compound & symmetry & case & functional & ionization energy [eV] \\
\hline
Li2TaNbO4 & Pmma & (100) surface & r2SCAN meta-GGA & 1.53 \\